DFT results

amorphous phase of As2Se3, reaction As-Se + H2O → As-OH + H-Se of one molecule with one As-Se bond, at a typical As–Se–As linkage of 98°, breaking bond 2.43 Å, target As bonded to 3 Se, leaving Se to 2 As by PBE0-D3(BJ) on r2SCAN+rVV10 geometries (remark: a learned potential made the glass) => calculated gap of the cell at Γ (before the molecule comes) 2.40 eV, calculated gap of the cell at Γ (with the molecule beside it, before it reacts) 2.38 eV, calculated gap of the cell at Γ (at the transition state) 2.20 eV, calculated gap of the cell at Γ (in the product) 2.25 eV
beta-Si3N4 (P63/m), H(i)-Si(N) complex, charge -1, spin 1/2, on the N site with 3 Si at a mean 1.74 Å, about C1 symmetry, nucleus: Si with 1 H at 1.57 Å and 3 Si at 2.14 to 2.22 Å, part of the defect and with the most spin by DD-PBE0 on HSE06 geometries (remark: this charge is never the stable one) => net spin on the atom (in its Voronoi cell) 0.254 electrons